{"compound": "TaMo3", "space_group": "P4/nmm, No. 129", "system": "W dopant on a Ta site, 1 out of 8", "method": "PBEsol", "N(E) within ~0.4 eV of EF [states/eV per atom]": 0.499}
{"compound": "Pa3P4", "space_group": "I-43d, No. 220", "system": "Cl dopant on a P site, 1 out of 16", "method": "OFR2", "N(E) within ~0.4 eV of EF [states/eV per atom]": 1.456}
{"compound": "ScPtNiGa", "space_group": "P-6m2", "system": "(11-20) surface, 6.2 Å film", "method": "PBEsol", "work function [eV]": 4.26}
{"compound": "Mn2Co3PtNi2", "space_group": "Cmmm, No. 65", "method": "PET-OMat-S (machine-learned potential)", "G_VRH [GPa]": 75.12, "polycrystalline Young's modulus (Hill) [GPa]": 194.3, "Γ-point frequency of the computational cell's topmost phonon branch [cm^-1]": 267.0, "ν_VRH": 0.293, "polycrystalline longitudinal sound velocity [km/s]": 4.954, "transverse sound velocity vt of the polycrystalline aggregate [km/s]": 2.680}
{"compound": "YPSe4", "space_group": "P-1", "system": "Cl substituting for Se (site 1 of 4), 1 in 16", "method": "r2SCAN+rVV10", "net spin magnetic moment per cell [μB]": 1, "largest atomic spin magnetic moment [μB]": 0.247}
{"compound": "Sr2AlO4", "space_group": "I4/mmm", "system": "(001) surface, 12.4 Å film", "method": "SG4", "N(E) within ~0.2 eV of EF [states/eV per atom]": 1.087}
{"compound": "CaCu2Si (10-10)", "space_group": "R-3m, No. 166", "system": "7.1-Å-thick slab", "method": "SCAN+rVV10", "N(E) within ~0.2 eV of EF [states/eV per atom]": 0.272}
{"compound": "rhombohedral perovskite LaCuO3", "system": "Ga dopant on a Cu site, 1 out of 8", "method": "r2SCAN", "lattice parameter a [Å]": 5.493, "c-axis length [Å]": 13.21, "average distance from the dopant site to its 6 nearest neighbors [Å]": 1.961, "atomic volume change ΔΩ/Ω0 [%]": 0.455}
{"compound": "Ti3Mo2Al2C3", "space_group": "R3m", "system": "neutral O interstitial, 40-atom cell, from the pure elements", "method": "r2SCAN", "energy of formation [eV]": -3.83}
{"compound": "MgIrRhAl (110)", "space_group": "F-43m, No. 216", "system": "4.3-Å-thick slab", "method": "HSE12s", "remark": "doubtful: it includes the strain energy of another functional's geometry", "surface energy per unit area [J/m^2]": 2.14}
{"compound": "CuIn2Sb2 (001)", "space_group": "P21/c, No. 14", "system": "5.6-Å-thick slab", "method": "HSE06", "remark": "doubtful", "N(E) within ~0.2 eV of EF [states/eV per atom]": 0.207}
{"compound": "Na2HgSe2", "space_group": "I4/mmm", "method": "r2SCAN", "lattice parameter a [Å]": 4.234, "c-axis length [Å]": 16.36}
{"compound": "Au2Ag (100)", "space_group": "Pnma, No. 62", "system": "11.6-Å-thick slab", "method": "r2SCAN+SOC", "N(E) within ~0.2 eV of EF [states/eV per atom]": 0.315}
{"compound": "BaPt3", "space_group": "C2/m, No. 12", "system": "La dopant on a Ba site (20-fold site), 1 out of 9", "method": "MACE-MPA-0 (machine-learned potential)", "substitution energy E_sub [eV]": -1.54}
{"compound": "SrPd4Bi2", "system": "(001) film, about 11 Å thick (on the ordered crystal's own axes), with Sb for the outermost Bi", "method": "r2SCAN", "work function [eV]": 3.91}
{"compound": "Y3Te2Se (100)", "space_group": "I4/mmm, No. 139", "system": "8.4-Å-thick slab", "method": "PBEsol", "surface energy per unit area [J/m^2]": 0.85}
{"compound": "MgAl2Se4", "system": "Ge substituting for Al in a sheet, 1 in 8", "method": "r2SCAN", "remark": "doubtful", "work function [eV]": 4.56}
{"compound": "ordered Mg0.5Cd0.5S0.5Se0.5 (11-20)", "space_group": "P3m1, No. 156", "system": "8.3-Å-thick slab", "method": "HSE06", "conduction band minimum below the vacuum level [eV]": 3.58}
{"compound": "LiRhSe2", "space_group": "P-3m1, No. 164", "system": "neutral Ar interstitial, supercell of 36 atoms", "method": "r2SCAN", "median photon energy of the optical transitions [eV]": 2.388}
{"compound": "Pd2ZnIn (110)", "space_group": "Fm-3m, No. 225", "system": "8.9-Å-thick slab", "method": "r2SCAN+D3(BJ)", "N(E) within ~0.2 eV of EF [states/eV per atom]": 0.401}
{"compound": "Fe3Sn", "system": "thin (10-10)-oriented layer, thickness: approx. 9 Å", "method": "HSE03", "remark": "doubtful", "work function [eV]": 4.42}
{"compound": "Al2Cu (010)", "space_group": "P21/m, No. 11", "system": "8.4-Å-thick slab", "method": "r2SCAN+D4", "surface energy per unit area [J/m^2]": 1.27}
{"compound": "LuPtSn (10-10)", "space_group": "P-62m, No. 189", "system": "19.1-Å-thick slab", "method": "vdW-DF2", "calculated E_gap [eV]": 0.00}
{"compound": "FePdNi2B2", "space_group": "Fmm2, No. 42", "method": "LDA", "N(E) within ~0.4 eV of EF [states/eV per atom]": 0.784, "spin polarization ratio near the Fermi energy [%]": -30.37, "largest atomic spin magnetic moment [μB]": 1.937}
{"compound": "Cu2ZnGeTe4", "space_group": "I-42m, No. 121", "system": "Rh dopant on a Ge site, 1 out of 5", "method": "r2SCAN", "remark": "doubtful", "substitution energy E_sub [eV]": 0.61}
{"compound": "Au4AgCu2Sn5", "space_group": "P3m1, No. 156", "system": "neutral Au monovacancy (site 2 of 4), supercell of 36 atoms", "method": "r2SCAN", "mean outward displacement of first-shell atoms from the defect site [Å]": -0.119, "maximum change in position of a host atom [Å]": 0.145}
{"compound": "V2MoSi", "space_group": "Ama2", "system": "neutral Si vacancy, 32-atom cell, from the pure elements", "method": "PBEsol", "energy of formation [eV]": 5.52}
{"compound": "WTi2VC4", "space_group": "P-1", "system": "Zr substituting for W, 1 in 4", "method": "PET-OMat-S (machine-learned potential)", "substitution energy E_sub [eV]": -1.14}
{"compound": "Fe4Al3", "space_group": "I4/mmm, No. 139", "method": "rev-vdW-DF2", "N(E) within ~0.2 eV of EF [states/eV per atom]": 0.649, "spin polarization ratio near the Fermi energy [%]": -17.18, "largest atomic spin magnetic moment [μB]": 2.238}
{"compound": "NiAgCu2", "space_group": "R3m, No. 160", "method": "PBEsol", "transverse sound velocity vt of the polycrystalline aggregate [km/s]": 2.404, "θD from elastic constants [K]": 346.3}
{"compound": "MoRhPt", "space_group": "I4mm", "system": "(110) surface, 5.8 Å film", "method": "r2SCAN", "surface energy per unit area [J/m^2]": 2.76}
{"compound": "La2Co2Si", "space_group": "R-3m, No. 166", "system": "Mn dopant on a Co site, 1 out of 14", "method": "r2SCAN", "lattice parameter a [Å]": 3.977, "c-axis length [Å]": 25.47, "average distance from the dopant site to its 10 nearest neighbors [Å]": 2.673, "atomic volume change ΔΩ/Ω0 [%]": -0.075}